HSE06 on r2SCAN geometries gives a Zn atom (bonded to 4 O at 1.92 to 2.03 Å) in a-InGaZnO₄ obtained at a quenching rate of 270 K ps⁻¹ (defect-free, quenched sample 3) (remark: such values missed their lab check; a learned potential made the glass) a C_Q(⁶⁷Zn) of 20.9 MHz.
r2SCAN with semicore states gives a Zn atom (bonded to 5 O at 2.01 to 2.15 Å) in amorphous indium-zinc oxide (1:3 In:Zn) (defect-free, quenched sample 1) (remark: such values missed their lab check; a learned potential made the glass) a C_Q(⁶⁷Zn) of 11.5 MHz.